First-principles data

Within HSE, Cr substituting for Al in non-crystalline Al40O60 (averaged over sites) (remark: this method failed its lab check; a learned potential made the glass) is found to have an effective correlation energy U_eff at q = +1 of 1.22 eV and an effective correlation energy U_eff at q = 0 of 2.74 eV.
Within r²SCAN, Pt5Pd (space group P4/mmm) is found to have a bulk modulus B of 247 GPa.